With PET-OMat-S (machine-learned potential), we obtain for FePt2Ni3 (space group P4/mmm) (-1% biaxial strain in the (001) plane) an elastic strain energy of 1.698 meV per atom and an average in-plane stress (tensile positive) of -2.219 GPa. Calculations on TiGeC2 (space group #186) (-0.8% biaxial strain in the (0001) plane) with LDA yield an elastic strain energy of 2.105 meV per atom and an average in-plane stress (tensile positive) of -3.234 GPa. With MACE-MPA-0+D3(BJ) (machine-learned potential), we obtain for CuPt-ordered Ga2PAs (space group R3m) (+1% uniaxial strain along [11-20]) an elastic strain energy of 0.716 meV per atom and a uniaxial stress (tension positive) of 1.062 GPa. With PET-OMat-S (machine-learned potential), we obtain for orthorhombic PVO4 (space group #63) (-0.75% biaxial strain in the (001) plane) an elastic strain energy of 0.957 meV per atom and an average in-plane stress (tensile positive) of -1.800 GPa. Calculations on a sheet of MoS2 (+1.6% uniaxial strain in its plane, at right angles to a shortest lattice vector) with PBE yield an elastic strain energy of 2.615 meV per atom and an in-plane uniaxial stress (+ tensile, − compressive) of 1.897 N/m. Calculations on La2OSe2 (space group #14) (-0.8% biaxial strain in the (001) plane) with PET-MAD-S 1.6 (machine-learned potential) yield an elastic strain energy of 1.078 meV per atom and an average in-plane stress (tensile positive) of -0.909 GPa. Calculations on WMoS2Se2 (space group #156) (-1.5% biaxial strain in the (0001) plane) with LDA yield an elastic strain energy of 7.251 meV per atom and an average in-plane stress (tensile positive) of -4.383 GPa. Calculations on BaPbZr2O6 (space group #25) (-3% biaxial strain in the (001) plane, other dimensions held) with MACE-MPA-0 (machine-learned potential) yield an elastic strain energy of 30.91 meV per atom and an average in-plane stress (tensile positive) of -11.49 GPa. With revTPSS, we obtain for W2MoGe3Si3 (space group #107) (+2% biaxial strain in the (001) plane, other dimensions held) an elastic strain energy of 17.66 meV per atom and an average in-plane stress (tensile positive) of 9.668 GPa. Calculations on GaAlNP (space group #156) (-0.8% biaxial strain in the (0001) plane) with PBE+D3(BJ) yield an elastic strain energy of 1.514 meV per atom and an average in-plane stress (tensile positive) of -1.936 GPa. With PET-OMAD-S+D3(BJ) (machine-learned potential), we obtain for vacancy-ordered double perovskite cesium hexaiodostannate (-2% uniaxial strain along [001]) an elastic strain energy of 0.715 meV per atom and a uniaxial stress (tension positive) of -0.296 GPa. With MACE-MPA-0+D3(BJ) (machine-learned potential), we obtain for In4Se3S (space group P3m1) (+1% uniaxial strain along [1-100]) an elastic strain energy of 0.540 meV per atom and a uniaxial stress (tension positive) of 0.585 GPa. Calculations on TaW2N3 (space group #155) (+1% biaxial strain in the (0001) plane) with MACE-MPA-0 (machine-learned potential) yield an elastic strain energy of 5.232 meV per atom and an average in-plane stress (tensile positive) of 7.880 GPa. With PBE+D3(BJ), we obtain for ordered W0.25Mo0.75Se2 (space group #187) (+3% shear strain between [0001] and [11-20]) an elastic strain energy of 1.214 meV per atom and a shearing stress of 0.638 GPa. Calculations on ordered In0.5Ga0.5N (space group #8) (+0.8% uniaxial strain along [100]) with PET-OMat-S (machine-learned potential) yield an elastic strain energy of 0.518 meV per atom and a uniaxial stress (tension positive) of 1.501 GPa. Calculations on ordered Ge0.25Si0.75O2 (space group #5) (-1.2% uniaxial strain along [010]) with AM05 yield an elastic strain energy of 0.299 meV per atom and a uniaxial stress (tension positive) of -0.561 GPa.